{"formula": "TiZr4ScSi4", "sg": "P4/m, no. 83", "case": "Ni_Si defect, 1/16 substitution", "xc": "DFT (LDA)", "N(E) within ~0.4 eV of EF [states/eV per atom]": 0.881}
{"formula": "CuMgAs", "sg": "P3m1, no. 156", "case": "V_As× defect (next to 6 Cu and 1 Mg), calculated in a cell of 54 atoms", "xc": "DFT (LDA)", "remark": "doubtful: the average over energy may be far from the value at the Fermi level itself, and can even change the other way", "N(E) within ~0.4 eV of EF [states/eV per atom]": 0.146}